First-principles data

Compound; Symmetry; Method; Result
C10H10Cl2N2S2Zn; C2/c, no. 15; r2SCAN+rVV10; "quadrupole coupling size (Zn) 1.70 MHz; highest NQR line (Zn) 0.509 MHz; field gradient Vzz (S) 19.7 ×10²¹ V/m²; field gradient's asymmetry (S) 0.17; quadrupole coupling size (S) 33.1 MHz; highest NQR line (S) 16.6 MHz"
RhSn2; Cmce, no. 64; r2SCAN meta-GGA; "elastic constant (C44) 50.2 GPa; elastic constant (C55) 50.8 GPa; elastic constant (C66) 51.5 GPa"
Rb4YPu3O12; I4/mmm; r2SCAN meta-GGA; mean electron mass 13.00 m_e
Tl3Ac2NpTe6; C2/m, no. 12; r2SCAN+rVV10; "mean Bader basin volume (Tl) 33.3 Å³; mean Bader basin volume (Ac) 27.6 Å³; mean Bader basin volume (Np) 24.6 Å³; mean Bader basin volume (Te) 46.9 Å³"
TlBeGaBr4; P21/m; r2SCAN+rVV10; energy of formation -0.92 eV/atom
Nb2CoSi2; C2/m, no. 12; r2SCAN meta-GGA; "electrons per atom (filled shells, Nb 4d) 4.4; band centre from the Fermi level (filled shells, Nb 4d) -2.69 eV; electrons per atom (filled shells, Co 3d) 8.0; band centre from the Fermi level (filled shells, Co 3d) -2.33 eV; electrons per atom (filled shells, Si 3p) 2.9; band centre from the Fermi level (filled shells, Si 3p) -4.17 eV"
Rb2Cu2US4; C2/m; r2SCAN shifted to the HSE06 gap; "theoretical onset above band gap 0.42 eV; onset of direct absorption at 10 per μm 2.63 eV; direct absorption at 589 nm 0.00 per μm; efficiency of an ideal solar cell 0.5 μm thick by direct absorption 11.0 %"
FeSeS; P21/c; r2SCAN meta-GGA; "elastic constant (C11) 305 GPa; elastic constant (C12) 40.3 GPa; elastic constant (C13) 58.8 GPa; elastic constant (C22) 355 GPa; elastic constant (C23) 38.6 GPa; elastic constant (C33) 309 GPa"